[r2SCAN] Cu6CrO8 (copper chromium oxide) (#200): Weiss temperature θW = -133 K
[r2SCAN] zinc-blende CoN (remark: The state that began with all its spins parallel has moments of quite other sizes, and lies 37 meV per spin above this order in r2SCAN, which is far less than in the model. So its spins don't follow the model, and none of these values can be relied on): Weiss temperature θW = -354 K
[r2SCAN] Rb2AgHgF6 (Fm-3m): Weiss temperature θW = 41 K
[r2SCAN] NbFeAl2 intermetallic (#123) (remark: The state that began with all its spins parallel has moments of quite other sizes, and lies 22 meV per spin above this order in r2SCAN, which is far more than in the model. So its spins don't follow the model, and none of these values can be relied on): Weiss temperature θW = 1450 K
[r2SCAN+U] EuNi2V2O8 (R-3): Weiss temperature θW = -10 K
[r2SCAN] LaMnGe3 (lanthanum manganese germanide) (#107): Weiss temperature θW = 204 K
[r2SCAN] Mo2CrB2 (molybdenum chromium boride) (#71): Weiss temperature θW = 17 K
[r2SCAN] LaMnSi2 (lanthanum manganese silicide) (#62): Weiss temperature θW = -98 K [lab value: LaMnSi2 (TbFeSi2 type, Cmcm): Curie-Weiss temperature = 395 K]
[r2SCAN] AgNi5Se8 (silver nickel selenide) (#216): Weiss temperature θW = -153 K, spin-wave stiffness = 2760 meV Å², micromagnetic exchange stiffness = 5.6 pJ/m
[r2SCAN] Y3Al intermetallic (#221): Weiss temperature θW = 232 K
[r2SCAN] TaVRu intermetallic (#107): Weiss temperature θW = 79 K
[r2SCAN] Y2Mg2Co (C2/c): Weiss temperature θW = -41 K
[r2SCAN] Ba2YCr3O8 (barium yttrium chromium oxide) (#123): Weiss temperature θW = -77 K
[r2SCAN] V6FeSi (vanadium iron silicide) (#200): Weiss temperature θW = -41 K
[r2SCAN] YCoGa (P-62m): Weiss temperature θW = 52 K
[r2SCAN] Mn4FeO8 (C2/m): Weiss temperature θW = -82 K